First-principles data

Ti5Ge3 in P6_3/mcm, no. 193, Cu_{Ge} center, 1 out of 12 by r2SCAN meta-GGA -> lattice constant a 7.532 Å, lattice parameter c 5.202 Å, avg. dopant–NN distance (11 neighbors) 2.733 Å, atomic volume change ΔΩ/Ω_0 -0.356 %
MgLa2Co2(010) in Immm, no. 71, 11.4 Å thick film by AM05 -> D(E) averaged from about 0.2 eV below to about 0.2 eV above E_F 0.912 states/eV per atom
Sc3NiZn2 in P2/m, no. 10 by r2SCAN meta-GGA -> lattice constant a 4.655 Å, lattice parameter b 3.258 Å, lattice parameter c 7.284 Å, mass density 5.144 g/cc, avg. NN distance r_NN 2.774 Å, average bond length from Sc to its 14 closest atoms 3.021 Å
CrGaB2O6 in R-3, no. 148 by r2SCAN meta-GGA -> lattice constant a 4.584 Å, lattice parameter c 14.25 Å
Sn5Se5S(100) in C2/m, no. 12, 12.2 Å thick film by PET-MAD-S 1.6 (machine-learned potential) -> surface energy γ 0.4 J/m^2
ErPtSb in F-43m by HSE06 hybrid DFT -> D(E) averaged from about 0.4 eV below to about 0.4 eV above E_F 0.013 states/eV per atom, highest spin moment of any atom 3.018 Bohr magnetons
SnB2O3F2 in P31m, no. 157, ultrathin sheet, 3 monolayers by rVV10 -> avg. NN distance r_NN 1.531 Å, z_max − z_min of the atomic positions 13.34 Å, average interlayer distance d 5.044 Å
RbMgAgTe2(100) in I-4m2, no. 119, 11.2 Å thick film by HISS+SOC (remark: doubtful: it includes the strain energy of another functional's geometry) -> surface energy γ 0.4 J/m^2
Li6Zn5Sn in Immm, no. 71 by rVV10 (remark: doubtful: it includes the strain energy of another functional's geometry) -> heat of formation -0.2 eV/atom
InAl3N2As2(11-20) in P3m1, no. 156, 5.5 Å thick film by r2SCAN meta-GGA -> CBM depth below vacuum 4.4 eV
Ni6Sb in P4/mmm, neutral Sb-on-Ni antisite (site 1 of 3), 28-atom cell by r²SCAN+rVV10 -> D(E) averaged from about 0.4 eV below to about 0.4 eV above E_F 0.925 states/eV per atom, spin polarisation in the vicinity of the Fermi level -48.27 %, net magnetic moment of the simulation cell (spin only) 8.571 Bohr magnetons, highest spin moment of any atom 0.685 Bohr magnetons
L12 TiPd3 in Pm-3m, (311) surface, 3.5 Å film by GGA-PBEsol -> D(E) averaged from about 0.2 eV below to about 0.2 eV above E_F 0.759 states/eV per atom